Computed values

- InScN₂ (P3m1): MS-B86bl mean electron effective mass 0.19 m_e
- YInI4 (C2/m): r²SCAN+rVV10 (remark: doubtful) mean electron effective mass 0.92 m_e
- CsLiSnCl6 (P312): r2SCAN mean electron effective mass 1.25 m_e
- Ag₂CsBr₃ (Immm): WC mean electron effective mass 0.27 m_e
- Sn₂HfSSe₅ (P3m1): r2SCAN mean electron effective mass 0.41 m_e
- In₄HgAs₄S (R3m): HISS mean electron effective mass 0.05 m_e
- InSc₂Y₂N₅ (R3m): r2SCAN mean electron effective mass 0.38 m_e
- GaAlPSb (Pmc2₁): TM mean electron effective mass 0.19 m_e
- Zr2Pt2GeC (R3m): r2SCAN mean electron effective mass 0.12 m_e
- TaTl₂KSe₄ (I4̄2m): r2SCAN mean electron effective mass 1.11 m_e
- TlLiGeF₆ (P312): r2SCAN mean electron effective mass 0.88 m_e
- Mg2SnPbPAs3 (P1): optB86b-vdW (remark: doubtful: the gap is so narrow that the bands may be inverted) mean electron effective mass 0.03 m_e